DFT results

BEEF-vdW on rev-vdW-DF2 geometries gives an ordered monolayer of the thiol C4H10S (R-SH → RS* + ½ H2, R = butyl) on bare Mo(110) substrate (Γ = 4.09 molecules nm⁻², 2/cell) (remark: not checked against measurements) a grafting energy per molecule from the vapour onto the ungrafted surface (favourable when negative) of -2.39 eV and a bare-substrate work function of 4.80 eV. rev-vdW-DF2 predicts that an ordered monolayer of the phosphonic acid C12H11O3P (R-PO(OH)2 → RPO3H* + ½ H2, R = biphenyl-4-yl) on bare Cu(111) (3.64 molecules per nm², 1 per cell) (remark: not checked against measurements) has a grafting energy per molecule from the vapour onto the ungrafted surface (favourable when negative) of -1.94 eV, an areal reaction energy ΔE/A (uncoated surface and gas as reference, ΔE < 0 favorable) of -7.1 eV/nm² and a bare-substrate work function of 5.07 eV. rev-vdW-DF2 predicts that an ordered monolayer of the phosphonic acid C4H11O3P (R-PO(OH)2 → RPO3H* + H*, R = butyl, H* on a surface anion) on adsorbate-free monoclinic HfO2(001) surface (Γ = 3.79 molecules nm⁻², 1/cell) (remark: not checked against measurements; includes a rearrangement of the surface) has a grafting energy per molecule from the vapour onto the ungrafted surface (favourable when negative) of -3.64 eV and an areal reaction energy ΔE/A (uncoated surface and gas as reference, ΔE < 0 favorable) of -13.8 eV/nm². BEEF-vdW on rev-vdW-DF2 geometries gives an ordered monolayer of the phosphonic acid C11H23O3P (R-PO(OH)2 → RPO3H* + H*, R = undec-10-enyl, H* on a surface anion) on adsorbate-free α-Al2O3(0001) (Γ = 5.11 molecules nm⁻², 1/cell) (remark: not checked against measurements; protons moved, so the layer isn't quite the equation's product; includes a rearrangement of the surface) a grafting energy per molecule from the vapour onto the ungrafted surface (favourable when negative) of -3.36 eV. rev-vdW-DF2 gives an ordered monolayer of the phosphonic acid C10H6F17O3P (R-PO(OH)2 → RPO3H* + H*, R = 1H,1H,2H,2H-perfluorodecyl, H* on a surface anion) on pristine (101) face of TiO2 in the anatase structure (Γ = 2.07 molecules nm⁻², 2/cell) (remark: not checked against measurements) a grafting energy per molecule from the vapour onto the ungrafted surface (favourable when negative) of -2.67 eV and an areal reaction energy ΔE/A (uncoated surface and gas as reference, ΔE < 0 favorable) of -5.5 eV/nm². r²SCAN+rVV10 on rev-vdW-DF2 geometries gives an ordered monolayer of the thiol C7H8S (R-SH → RS* + ½ H2, R = benzyl) on bare Ru(0001) substrate (Γ = 3.17 molecules nm⁻², 1/cell) (remark: not checked against measurements) a grafting energy per molecule from the vapour onto the ungrafted surface (favourable when negative) of -2.87 eV and a bare-substrate work function of 5.17 eV. rev-vdW-DF2 predicts that an ordered monolayer of the carboxylic acid C7H5F9O2 (R-COOH → RCOO* + H*, R = 1H,1H,2H,2H-perfluorohexyl, H* on a surface anion) on bare Cu2O(111) surface (Γ = 1.61 molecules nm⁻², 1/cell) (remark: not checked against measurements; a non-stoichiometric surface may be more stable; includes a rearrangement of the surface) has a grafting energy per molecule from the vapour onto the ungrafted surface (favourable when negative) of -2.08 eV and an areal reaction energy ΔE/A (uncoated surface and gas as reference, ΔE < 0 favorable) of -3.3 eV/nm².